According to DFT (r2SCAN), Y at the Sc position (YSc) in Sc$_2$SbBi (P6$_3$/mmc, hexagonal) (1-in-16 replacement) has a unit-cell parameter a of 4.224 Å, a length of lattice vector c of 13.88 Å, a mean distance between the dopant and its 6 nearest neighbours of 3.069 Å and a relative change in volume per atom of 1.095 %.
At the DFT (PBEsol) level, AuSn$_3$ intermetallic (C2, monoclinic) shows a unit-cell parameter a of 12.92 Å, a b of 11.62 Å and a length of lattice vector c of 5.658 Å.
According to DFT (r2SCAN), ordered Cd$_{0.5}$Zn$_{0.5}$S$_{0.875}$Se$_{0.125}$ (P3m1, trigonal) has a unit-cell parameter a of 3.992 Å and a length of lattice vector c of 26.45 Å.
At the DFT (r2SCAN) level, La at the Nb position (LaNb) in cubic Laves phase NbCo$_2$ (1-in-8 replacement) shows a unit-cell parameter a of 6.754 Å, a mean distance between the dopant and its 16 nearest neighbours of 2.950 Å and a relative change in volume per atom of 3.626 %.
According to DFT (PBEsol), Mn2Fe3Al4 (P-3m1) has a unit-cell parameter a of 4.075 Å, a length of lattice vector c of 7.405 Å, a ρ of 6.008 g/cm3, a mean nearest-neighbor separation of 2.391 Å and a shortest interatomic contact of 2.330 Å.
At the DFT (PBEsol) level, Bi at the Sn position (BiSn) (next to 1 Ge, 2 Si and 1 Sn) in ordered Sn$_{0.4}$Ge$_{0.2}$Si$_{0.4}$ (P$\bar{1}$, triclinic) (1-in-12 replacement) shows a unit-cell parameter a of 4.194 Å, a b of 5.964 Å, a length of lattice vector c of 11.01 Å, a mean distance between the dopant and its 4 nearest neighbours of 2.783 Å and a relative change in volume per atom of 1.093 %.
According to DFT (PBEsol), Ag3Cu2 (P-3m1) (remark: doubtful) has a unit-cell parameter a of 4.212 Å, a length of lattice vector c of 5.210 Å and a mean nearest-neighbor separation of 2.570 Å.
At the DFT (r2SCAN) level, Sc$_2$Ni$_6$Si (scandium nickel silicide) (C2/m, monoclinic) shows a unit-cell parameter a of 8.547 Å, a b of 5.032 Å, a length of lattice vector c of 5.522 Å, a ρ of 6.753 g/cm3, a mean nearest-neighbor separation of 2.355 Å and a β angle of the conventional unit cell of 103.2 degrees.
According to DFT (r2SCAN), LaPdMnGe2 (I-4m2) has a unit-cell parameter a of 4.282 Å and a length of lattice vector c of 10.66 Å.
According to DFT (PBEsol), Cd at the Co position (CdCo) in ZnCo$_2$O$_4$ (zinc cobalt oxide) (I4$_1$/amd, tetragonal) (1-in-8 replacement) has a unit-cell parameter a of 5.780 Å, a length of lattice vector c of 8.144 Å, a mean distance between the dopant and its 6 nearest neighbours of 2.204 Å and a relative change in volume per atom of 4.512 %.
At the hybrid DFT (HSE06) level, Cs substituting for Rb in alpha-RbN3 (I4/mcm) (1 in 8) shows a unit-cell parameter a of 6.409 Å, a length of lattice vector c of 7.688 Å, a mean distance between the dopant and its 8 nearest neighbours of 3.247 Å and a relative change in volume per atom of 2.106 %.
According to DFT (r2SCAN), Se at the Sb position (SeSb) (next to 1 Al, 1 Ga and 2 In) in InGaAlSb$_3$ (indium gallium aluminum antimonide) (Cm, monoclinic) (1-in-18 replacement) has a unit-cell parameter a of 14.68 Å, a b of 4.455 Å, a length of lattice vector c of 6.300 Å, a mean distance between the dopant and its 4 nearest neighbours of 2.699 Å and a relative change in volume per atom of 0.129 %.
According to DFT (r2SCAN), VB (vanadium boride) (Pnma, orthorhombic) has a unit-cell parameter a of 5.648 Å, a b of 2.966 Å, a length of lattice vector c of 4.295 Å, a ρ of 5.700 g/cm3, a mean nearest-neighbor separation of 2.006 Å and a shortest interatomic contact of 1.791 Å. In the lab, VB (Cmcm) shows a density of 5.6 g/cm³ (specific gravity).
According to DFT (r2SCAN), Ge at the Al position (GeAl) (site 4 of 4) in ordered Ga$_{0.5}$Al$_{0.5}$As$_{0.875}$Sb$_{0.125}$ (Cm, monoclinic) (1-in-8 replacement) has a unit-cell parameter a of 26.52 Å, a b of 4.090 Å, a length of lattice vector c of 7.024 Å, a mean distance between the dopant and its 4 nearest neighbours of 2.520 Å and a relative change in volume per atom of 0.765 %.
According to DFT (PBEsol), Co at the Ni position (CoNi) (site 2 of 3) in Fe$_3$Pt$_2$Ni$_5$ intermetallic (P4/mmm, tetragonal) (10% Co-doped) has a unit-cell parameter a of 2.588 Å, a length of lattice vector c of 17.54 Å, a mean distance between the dopant and its 12 nearest neighbours of 2.559 Å and a relative change in volume per atom of 0.021 %.
At the DFT (r2SCAN) level, Ra$_2$ZnBi$_2$ intermetallic (C2/c, monoclinic) shows a unit-cell parameter a of 10.49 Å, a b of 14.84 Å and a length of lattice vector c of 7.287 Å.
At the DFT (r2SCAN) level, Ba at the Mg position (BaMg) in CsKMgPb intermetallic (P2$_1$/m, monoclinic) (1-in-8 replacement) shows a unit-cell parameter a of 7.375 Å, a b of 6.717 Å, a length of lattice vector c of 7.734 Å, a mean distance between the dopant and its 2 nearest neighbours of 3.358 Å and a relative change in volume per atom of 4.648 %.
According to DFT (r2SCAN), LaAg$_2$SnGe (lanthanum silver tin germanide) (I4mm, tetragonal) has a unit-cell parameter a of 4.452 Å, a length of lattice vector c of 11.49 Å, a ρ of 7.964 g/cm3, a mean nearest-neighbor separation of 2.791 Å and a shortest interatomic contact of 2.632 Å.
According to DFT (r2SCAN), Ag at the Ru position (AgRu) in CaRuRhC$_2$ (calcium ruthenium rhodium carbide) (I$\bar{4}$m2, tetragonal) (1-in-5 replacement) has a unit-cell parameter a of 3.697 Å, a length of lattice vector c of 10.38 Å, a mean distance between the dopant and its 4 nearest neighbours of 2.351 Å and a relative change in volume per atom of 1.050 %.
At the DFT (r2SCAN) level, Pb at the Ti position (PbTi) in AlB2-type TiB$_2$ (P6/mmm, hexagonal) (12.5% Pb-doped) shows a unit-cell parameter a of 3.035 Å, a length of lattice vector c of 3.415 Å, a mean distance between the dopant and its 12 nearest neighbours of 2.561 Å and a relative change in volume per atom of 6.725 %.
At the DFT (r2SCAN) level, MgGaAlO$_4$ (magnesium gallium aluminum oxide) (C2/m, monoclinic) shows a unit-cell parameter a of 9.336 Å, a b of 2.825 Å and a length of lattice vector c of 9.496 Å.
At the DFT (r2SCAN) level, Fe at the Ti position (FeTi) in L12 TiPt$_3$ (1-in-8 replacement) shows a unit-cell parameter a of 3.916 Å, a mean distance between the dopant and its 12 nearest neighbours of 2.779 Å and a relative change in volume per atom of -0.369 %.
At the DFT (r2SCAN) level, Ni6Au2Cu2In5 (P3m1) shows a unit-cell parameter a of 4.210 Å and a length of lattice vector c of 15.70 Å.
According to DFT (r2SCAN), In at the Si position (InSi) in Nb$_4$SiC$_2$ (Cmcm, orthorhombic) (1-in-6 replacement) has a unit-cell parameter a of 3.310 Å, a b of 10.50 Å, a length of lattice vector c of 11.16 Å, a mean distance between the dopant and its 6 nearest neighbours of 2.707 Å and a relative change in volume per atom of 1.493 %.
At the DFT (r2SCAN) level, Ge at the Si position (GeSi) in LaRu$_2$Si$_2$N (I4/mmm, tetragonal) (5.56% Ge-doped) shows a unit-cell parameter a of 4.102 Å, a length of lattice vector c of 11.48 Å, a d$_{avg}$ (doped site to nearest atom) of 1.855 Å and a relative change in volume per atom of 0.439 %.
At the DFT (r2SCAN) level, Y at the Sc position (YSc) in rock salt ScS (Fm$\bar{3}$m, cubic) (1-in-27 replacement) shows a unit-cell parameter a of 5.222 Å, a mean distance between the dopant and its 6 nearest neighbours of 2.687 Å and a relative change in volume per atom of 0.759 %.
According to DFT (PBEsol), Ca8AuBi5 (I-4) has a unit-cell parameter a of 9.473 Å and a length of lattice vector c of 9.494 Å.
According to DFT (r2SCAN), La substituting for Ca (8-fold site) in Ca3C3Cl2 (Cmcm) (1 in 12) has a unit-cell parameter a of 3.845 Å, a b of 13.48 Å, a length of lattice vector c of 11.54 Å, a mean distance between the dopant and its 8 nearest neighbours of 2.741 Å and a relative change in volume per atom of 1.115 %.
At the DFT (r2SCAN) level, Nb at the Sn position (NbSn) in MgSnN$_2$ (magnesium tin nitride) (I$\bar{4}$2d, tetragonal) (1-in-8 replacement) shows a unit-cell parameter a of 4.834 Å, a length of lattice vector c of 9.581 Å, a mean distance between the dopant and its 4 nearest neighbours of 1.962 Å and a relative change in volume per atom of 0.403 %.
According to DFT (PBEsol), PdNi$_6$ intermetallic (I4/mmm, tetragonal) has a unit-cell parameter a of 2.527 Å and a length of lattice vector c of 24.23 Å.
At the DFT (r2SCAN) level, Pb at the In position (PbIn) in Hf$_2$TiInC (hafnium titanium indium carbide) (P2/m, monoclinic) (1-in-6 replacement) shows a unit-cell parameter a of 4.245 Å, a b of 4.467 Å, a length of lattice vector c of 4.549 Å, a mean distance between the dopant and its 12 nearest neighbours of 3.143 Å and a relative change in volume per atom of 0.200 %.
According to DFT (r2SCAN), Y$_2$CuZnAs$_2$O$_2$ (P$\bar{4}$m2, tetragonal) has a unit-cell parameter a of 3.864 Å and a length of lattice vector c of 8.998 Å.